DFT results

Task: estimate the r2SCAN meta-GGA result for Ta3VMn2 (space group P4/mmm).
Answer: ħω_p 4.62 eV, root mean square (RMS) electron velocity on the Fermi surface 4.82 ×10⁵ m/s, ρ·λ 11.6 ×10⁻¹⁶ Ω m², minimum plasma energy ħω_p 3.58 eV, ω_p,max 5.06 eV and ρλ along the most favorable axis 9.85 ×10⁻¹⁶ Ω m²